Calculated properties

| Compound | Symmetry | System | Theory | Remark | Result |
|---|---|---|---|---|---|
| a-InGaZnO (In:Ga:Zn = 1:1:4) | - | Ga atom (bonded to 4 O; 3.06 Å from the defect) at an O vacancy holding one H (charge -1; as H on metal; the missing O was bonded to 1 In and 2 Zn; nearest metals Zn at 1.9 Å, Zn at 1.9 Å, In at 2.5 Å, Zn at 3.0 Å and Ga at 3.1 Å) | r2SCAN | such values missed their lab check; a learned potential made the glass; metals trap two of the electrons, and in HSE06 such forms are almost never as stable as charge +1; includes a lasting rearrangement of the glass | quadrupole interaction constant C_Q of the ⁷¹Ga nucleus 21.9 MHz; electric-field-gradient (EFG) asymmetry η 0.37 |
| Ca5Cu2Cd | I4/mcm | r2SCAN-optimized geometry | LAK + Boltzmann transport with a constant mean free path | not checked against measurements | Δρ⊥/ρ0 (orbital, averaged over three axes, Bλ = 100 T·nm) 6.8 %; Δρ⊥/ρ0 (orbital, averaged over three axes, Bλ = 1000 T·nm) 140 %; orbital Δρ/ρ (B ∥ I, three-axis average, Bℓ = 100 T nm) 3.8 %; orbital Δρ/ρ (B ∥ I, three-axis average, Bℓ = 1000 T nm) 53 % |
| amorphous Ga2O3 | - | O atom (neighbours Ga at 1.81 Å (which has 4 O), Ga at 1.87 Å (5 O), Ga at 2.01 Å (5 O); 2.74 Å from the defect) at an O vacancy holding one H (charge 0; as H on metal; the missing O was bonded to 2 Ga; nearest metals Ga at 1.2 Å, Ga at 2.2 Å, Ga at 3.2 Å, Ga at 3.5 Å and Ga at 3.5 Å) | HSE06 on r2SCAN geometries | not checked against measurements; a learned potential made the glass; this form is never the stable one in HSE06 | Fermi contact coupling A_iso of ¹⁷O -30.2 MHz; principal value of A(¹⁷O) with the smallest magnitude -24.5 MHz; intermediate-magnitude principal value of the ¹⁷O hyperfine tensor -25.0 MHz; oxygen-17 principal hyperfine parameter A of largest magnitude -41.1 MHz |
| midpoint of the 1/6[11-2](111) slip path in a random fcc Cu0.917Al0.083 alloy | - | neglecting segregation | r2SCAN | not checked against measurements | gamma-surface energy (GSFE) 160 mJ/m² |
| amorphous In-Zn oxide (In:Zn = 1:3) | - | Zn atom (bonded to 5 O; 2.70 Å from the defect) at interstitial H (charge +1; as a hydroxyl; nearest metals Zn at 2.5 Å, Zn at 2.5 Å, Zn at 2.6 Å, Zn at 2.6 Å and Zn at 2.6 Å) | LAK on r2SCAN geometries | such values missed their lab check; a learned potential made the glass; includes a lasting rearrangement of the glass | nuclear quadrupole coupling constant C_Q of ⁶⁷Zn -16.7 MHz |
| the gas-phase reaction BMe(NMe2)2 → BMe(NMe2) + NMe2 | - | - | PBE0-D3(BJ) | not checked against measurements | bond dissociation enthalpy (BDE) at 298 K 434.9 kJ/mol; reaction entropy ΔSr (298 K, 1 bar) 200 J/(mol K) |
| pristine Ta(110) | - | ordered monolayer of the phosphonic acid C18H39O3P (R-PO(OH)2 → RPO3H* + ½ H2, R = octadecyl), 2-molecule cell, 5.21 molecules/nm² | rev-vdW-DF2 | not checked against measurements | grafting energy per molecule from the vapour onto the ungrafted surface (favourable when negative) -4.35 eV; energy change per unit area on reaction of the gas with the uncoated surface (negative if energy is released) -22.7 eV/nm²; Φ_bare 5.01 eV |
| amorphous In-Zn oxide (In:Zn = 1:2) | - | In atom (bonded to 5 O; 3.86 Å from the defect) at an O vacancy (charge 0; the missing O was bonded to 2 In and 2 Zn; nearest metals In at 2.0 Å, Zn at 2.0 Å, Zn at 2.1 Å, In at 2.4 Å and Zn at 3.4 Å) | LAK on r2SCAN geometries | such values missed their lab check, which had only other elements; a learned potential made the glass; it may ionize in a larger cell | quadrupole coupling constant C_Q of ¹¹⁵In 101 MHz |